{"formula": "tetragonal NaAlSi", "sg": "P4/nmm, No. 129", "case": "(1 0 0)-oriented surface, 8.1 Å film", "xc": "RPBE+D3", "remark": "doubtful: it includes the strain energy of another functional's geometry", "γ_surf [J/m²]": 0.82}
{"formula": "ZrSi3O8", "sg": "Cmmm", "case": "(100) surface, 9.1 Å film", "xc": "SevenNet-l3i5+D3(BJ) (machine-learned potential)", "γ_surf [J/m²]": 1.44}
{"formula": "orthorhombic TaWMo", "sg": "Amm2, No. 38", "case": "(0 1 0)-oriented surface, 6.8 Å film", "xc": "r2SCAN", "E_vac − EF [eV]": 4.80}
{"formula": "trigonal MoSeTe", "sg": "P-3m1, No. 164", "case": "two-dimensional crystal, 3 layers", "xc": "HSE06@PBE", "calculated VBM–CBM gap [eV]": 1.00}
{"formula": "trigonal Cd3SSe2", "sg": "P-3m1, No. 164", "case": "substitutional Al impurity at the Cd site (next to 6 Se), 1 in 12", "xc": "PET-OMAD-S (machine-learned potential)", "energy of substitution [eV]": -0.58}
{"formula": "orthorhombic TiB", "sg": "Pnma, No. 62", "case": "(0 1 0)-oriented surface, 7.6 Å film", "xc": "r2SCAN", "remark": "doubtful: it includes the strain energy of another functional's geometry", "γ_surf [J/m²]": 3.30}
{"formula": "tetragonal γ-LiAlO2", "case": "(0 0 1)-oriented surface, 6.3 Å film", "xc": "rigid-ion Morse (force field)", "γ_surf [J/m²]": 1.98}
{"formula": "hcp Al", "case": "neutral native Al interstitial, 72-atom cell, from the pure elements", "xc": "r2SCAN", "remark": "doubtful: it includes the strain energy of another functional's geometry", "ΔEf [eV]": 2.66}